orthorhombic RuVO5 in Imma, orthorhombic
functional: r²SCAN+U
energy of formation: -1.66 eV/atom